r2SCAN+rVV10 predicts that the etch step (*Si)2(*SiI)SiI → the surface without it + SiI2(g) (SiI2 leaving, with its neighbour's I) on Si(100) 2×1 with both atoms of every dimer bearing one I (1.18 nm² slab cell) (remark: this method missed its lab check on barriers; for the first to leave a perfect terrace; includes the strain of a crowded layer; the product is barely a minimum; the saddle may be that of another motion) has a reverse barrier (from the adsorbed products) of 0.01 eV. RPBE//r2SCAN+rVV10 gives the reaction PH2C(CH3)3(g) → PH2* + C(CH3)3* (dissociative adsorption; PH2 goes to the Ge rest atom and C(CH3)3 to the Ge adatom) at an adatom and the nearest rest atom (bare Ge and bare Ge) on unpassivated Ge(111)-2×2 surface with germanium adatoms (in-plane supercell area 1.66 nm²) (remark: r2SCAN+rVV10 missed its lab check on barriers; other bonds change too) a reverse barrier of 1.58 eV. RPBE gives a Si dangling bond backed by two O and one Si near the SiO2/Si(110) interface (1.4 Å into the amorphous SiO2 from interface 1, total charge 0, reaction: Si-F + H2O → Si-OH + HF) (remark: one path at one site in one model; a route with other bond changes is lower; the products have a lower arrangement; not checked against measurements) a reverse barrier of 0.45 eV.